transition-state theory on ωB97M-V//r2SCAN+rVV10 gives the reaction [C4H12NSi]* + Mo(CO)6 → [C4H12NSi]Mo(CO)5* + CO at a full inhibitor layer of bis(dimethylamino)dimethylsilane (bound by SiMe2(NMe2)2 + H* → SiC4H12N* + C2H7N; 2.1 per nm²) on a-SiO2 (4.1 OH/nm²) (1.45 nm² supercell, gas pressure 10 Pa) (remark: not checked against measurements; one patch of a glass that a learned potential made; the slab has a lower form; with estimated vibrations) a log10 of the net rate per site in s⁻¹, ignoring competing reactions (150 °C) of -13.7, a log10 of the net rate per site in s⁻¹, ignoring competing reactions (250 °C) of -11.1 and a log10 of the net rate per site in s⁻¹, ignoring competing reactions (350 °C) of -9.3.
r²SCAN gives an O atom (bonded to 1 In, 1 Ga and 1 Zn at 1.77 to 2.14 Å) in InGaZnO4 in a low-density amorphous state at 4.75 g/cm³ (pristine structure from quench run 3) (remark: such values missed their lab check; a learned potential made the glass) a quadrupole coupling C_Q of ¹⁷O of 4.09 MHz and a field-gradient asymmetry η of 0.72.